hexagonal titanium diboride (TiB$_2$) [P6/mmm], migration of the fluorine interstitial, in the fastest direction, within the (001) plane by PBEsol + harmonic transition-state theory on rescaled r²SCAN geometries and vibrations (remark: not checked against measurements; most of the impurity would be trapped at vacancies, so a measured diffusivity would be lower) => log₁₀ D (D in m²/s) at 100 °C -23.0, log₁₀ D (D in m²/s) at 400 °C -15.6, log₁₀ D (D in m²/s) at 800 °C -12.2, Arrhenius activation energy E$_a$ of diffusion at 400 °C 1.24 eV, common logarithm of the diffusion frequency factor D₀ in m²/s at 400 °C -6.3
amorphous In-Zn-O with In:Zn = 1:1, In atom (bonded to 5 O; to 6 O without the defect; 2.52 Å from the defect) at an O vacancy (charge +2; the missing O was bonded to 4 In; nearest metals In at 2.3 Å, In at 2.5 Å, In at 2.7 Å, In at 2.8 Å and Zn at 3.1 Å) by r2SCAN meta-GGA (remark: such values missed their lab check, which had only other elements; a learned potential made the glass; includes a lasting rearrangement of the glass; the sign means little, as η is near 1) => ¹¹⁵In NQCC (C_Q) -181 MHz, quadrupolar asymmetry 0.96
Te on S's site beside a vacancy of S in the same plane in free-standing monolayer 2H-WS2 by rev-vdW-DF2 (remark: not checked against measurements) => neutral-defect formation energy with μ_Te from solid Te and μ_S from α-S 4.23 eV
protonolysis reaction SiI(CH$_3$)$_3$(g) + HI(g) → SiI$_2$(CH$_3$)$_2$(g) + CH$_4$(g) by transition-state theory with Eckart tunneling on ωB97M-V//ωB97X-D3(BJ) (remark: this method missed its lab check on rates) => log₁₀ of the rate coefficient in cm³ molecule⁻¹ s⁻¹ at 100 °C in the high-pressure limit -35.3, log₁₀ of the rate coefficient in cm³ molecule⁻¹ s⁻¹ at 200 °C in the high-pressure limit -30.7, log₁₀ of the rate coefficient in cm³ molecule⁻¹ s⁻¹ at 300 °C in the high-pressure limit -27.7, log₁₀ of the rate coefficient in cm³ molecule⁻¹ s⁻¹ at 400 °C in the high-pressure limit -25.6